Calculated properties

## BN (space group F-43m), Sn on N's site at the coherent twin boundary on (111), a rotation twin, charge -1
DFT-r2SCAN results
QTAIM charge of Sn in the site adjacent to the fault plane: 0.55 e
nearest-neighbor distance of Sn on the site nearest the fault plane: 1.926 Å
tin Bader net charge away from the fault (bulk-like site): 0.56 e
shortest bond length of Sn in the bulk-like region away from the fault: 1.923 Å

## gaseous tetrakis(dimethylamido)tin (Sn(NMe2)4), Sn atom (bonded to 4 N), isolated molecule
r²SCAN on r²SCAN+rVV10 geometries results
Bader charge on Sn in the ground state: 2.09 e
Bader charge of Sn with the core hole (hole charge included): 2.29 e

## one Sn atom on a free-standing graphene membrane with a N-substituted one-ring nanopore (6 C atoms missing, 6 rim atoms replaced by N), where it lands
r²SCAN+rVV10 results
QTAIM charge of Sn: 1.16 e
Hirshfeld moment on Sn: 0.00 μ_B
total spin magnetic moment: 0 μ_B
nearest-neighbour Sn–N distance: 2.30 Å

## one Sn atom on free-standing pristine monolayer InSe, where it lands
r²SCAN+rVV10 results
QTAIM charge of Sn: 0.89 e
Hirshfeld moment on Sn: 0.00 μ_B
total spin magnetic moment: 0 μ_B
nearest-neighbour Sn–Se distance: 2.67 Å

## B4 zinc oxide, complex formed by Sn on the Zn site and a H interstitial defect, charge +1, atom: Sn with 3 O at 2.09 to 2.10 Å, part of the defect
DFT-r2SCAN results
ground-state Bader charge of Sn: 1.42 e

## one Sn atom on a free-standing h-BN sheet, one layer thick, with a 21.8° grain boundary built from 5-7 dislocation cores with B-B bonds, where it lands from below
r²SCAN+rVV10 results
QTAIM charge of Sn: 0.14 e
Hirshfeld moment on Sn: 1.49 μ_B
total spin magnetic moment: 2 μ_B
nearest-neighbour Sn–N distance: 2.55 Å
nearest-neighbour Sn–B distance: 2.84 Å

## rutile tin dioxide (space group P4_2/mnm, #136), C on the O site, charge +2, atom: Sn with 3 O at 2.02 to 2.32 Å and 1 C at 2.10 Å, 1.2 Å from the defect
DFT-r2SCAN results
remark: the vacancy's electrons may be shared out unevenly
ground-state Bader charge of Sn: 1.40 e
change in Sn Bader charge relative to the perfect crystal: -1.18 e

## single Sn atom on freestanding 1T-SnS2 monolayer with two S vacancies at nearest sites on opposite faces, where it lands
r²SCAN+rVV10 results
QTAIM charge of Sn: 0.90 e
Hirshfeld moment on Sn: 0.00 μ_B
total spin magnetic moment: 0 μ_B
nearest-neighbour Sn–S distance: 2.58 Å
closest Sn-Sn contact: 2.98 Å